r²SCAN run on LuBiMg₂O₆ (lutetium bismuth magnesium oxide) [P1̄, no. 2], (11̄0)-oriented surface finished: H adsorption energy at an anion site = -1.08 eV
HSE06+D3 run on In₃AsSe₆ [P1̄, no. 2] finished: ΔEf = -0.49 eV/atom
r²SCAN run on Cu₄S₃ (copper sulfide) [P6₃/m, no. 176] finished: elastic shear modulus = 15 GPa, modulus of elasticity = 42 GPa
r²SCAN run on P₂O₅ [Fdd2, no. 43] finished: elastic shear modulus = 25 GPa, modulus of elasticity = 63 GPa [measured: P2O5 (amorphous): shear modulus = 12.1 GPa, Young's modulus = 31.3 GPa (293 K)]